Formula & Symmetry & Case & Method & Result \\
\hline
orthorhombic Pd$_{2}$NiB$_{3}$ & #63 & - & PBEsol & a 3.185 angstrom; unit-cell edge length b 23.17 angstrom; c-axis length 3.057 angstrom; ρ$_{calc}$ 8.950 g/cm³; average distance from each atom to its closest neighbor 1.997 angstrom; distance from boron to the closest atom in its first coordination shell 1.739 angstrom \\
wolframite-type ScNbO4 & P2/c & +2% biaxial strain in the (001) plane & PET-OMAD-S (machine-learned potential) & ΔE vs. the undeformed cell 7.962 meV atom⁻¹; direction-averaged in-plane stress σ$_{ip}$ (positive for tension) 5.331 GPa \\